Computed values

(21-30) hexagonal Cr₃CoBe₃B₂ surface (P-62m, #189) / PBEsol / surface energy σ: 3.33 J/m^2
beta-HfMo2O8 (C2/c), (001) surface / r2SCAN / surface energy σ: 0.59 J/m^2
(100) orthorhombic LaMgSb₂ surface (Pbcm, #57) / r2SCAN+rVV10 / surface energy σ: 0.70 J/m^2
(102) monoclinic Na₅Mn₂AlF₁₂ surface (P2₁/c, #14) / r2SCAN+U / surface energy σ: 0.56 J/m^2
AgGe2P3 (Cmc21), (010) surface / r2SCAN+rVV10 / surface energy σ: 0.71 J/m^2
(01-18) rhombohedral BeSi₂S surface (R3m, #160) / r2SCAN (remark: may be polar) / surface energy σ: 0.99 J/m^2
(111) monoclinic BaMnFeF₇ surface (P2₁/c, #14) / r2SCAN+U / surface energy σ: 0.52 J/m^2
Mg4InAsSe4 (R3m), (10-14) surface / r2SCAN / surface energy σ: 0.63 J/m^2
(010) orthorhombic La₃RuN₄S surface (Pnma, #62) / r2SCAN / surface energy σ: 0.86 J/m^2
(101) orthorhombic CoNi₂Si₆ surface (Immm, #71), without spin polarization / r2SCAN / surface energy σ: 1.38 J/m^2
(10-1) monoclinic TaSe₃ surface (P2₁/m, #11) / r2SCAN+rVV10 / surface energy σ: 0.20 J/m^2
Sc3TaO7 (C2/m), (001) surface / r2SCAN / surface energy σ: 0.98 J/m^2
(110) cubic LiPd₂Sn surface (Fm-3m, #225) / r2SCAN / surface energy σ: 0.97 J/m^2
La3Cu3BiSb3 (C2), (10-1) surface / r2SCAN (remark: may be polar) / surface energy σ: 1.02 J/m^2
HfTi5Te2 (P-4m2), (112) surface / r2SCAN+rVV10 / surface energy σ: 1.38 J/m^2
LiGaAl2O5 (Ima2), (011) surface / r2SCAN / surface energy σ: 1.28 J/m^2
(011) monoclinic AgBi₃O₆ surface (P2₁/c, #14) / r2SCAN (remark: perhaps lowered by a distortion) / surface energy σ: 0.53 J/m^2
(210) cubic Sc₃GaC surface (Pm-3m, #221) / r2SCAN / surface energy σ: 1.93 J/m^2
(01-12) trigonal LuAl₄C₃N surface (P3m1, #156) / r2SCAN / surface energy σ: 1.82 J/m^2
(001) tetragonal Na₃PSe₄ surface (P-42₁c, #114) / r2SCAN+rVV10 / surface energy σ: 0.39 J/m^2
K4Tl4Al6Si6O24ClF (P23), (111) surface / r2SCAN / surface energy σ: 1.12 J/m^2
(041) orthorhombic Y₂RuB₆ surface (Pbam, #55) / r2SCAN / surface energy σ: 2.31 J/m^2
(010) orthorhombic KBaBiUO₇ surface (Imma, #74) / r2SCAN / surface energy σ: 0.75 J/m^2
(211) cubic TaTc surface (Pm-3m, #221) / r2SCAN / surface energy σ: 3.42 J/m^2